Calculated properties

- BaMn2PN (I4mm): r2SCAN meta-GGA volume 17.8 Å³ per atom
- Rb2PbAc6SnTe6 (Fm-3m): r2SCAN+rVV10 volume 39.5 Å³ per atom
- Bi2Sb2Se2S (#166): r2SCAN+D4 volume 29.4 Å³ per atom
- RaCN2 (#140): r2SCAN meta-GGA volume 17.7 Å³ per atom
- Ag3Ga2P3 (#3): r2SCAN+rVV10 volume 19.1 Å³ per atom
- Y2Ge3N4 (#44): r2SCAN meta-GGA volume 14.4 Å³ per atom
- YCrMoN4 (#63): r2SCAN meta-GGA volume 13.4 Å³ per atom
- AgGaSn2Bi4 (#156): r2SCAN+rVV10 volume 30.8 Å³ per atom
- Cs12Pb12B12Se37 (#1): r2SCAN+rVV10 volume 31.6 Å³ per atom
- Ti3Fe3GaGe2 (#189): r2SCAN meta-GGA volume 14.1 Å³ per atom
- HgBeO2 (I213): r2SCAN+rVV10 volume 13.1 Å³ per atom
- Mg2ZrO3 (#164): r2SCAN meta-GGA volume 10.3 Å³ per atom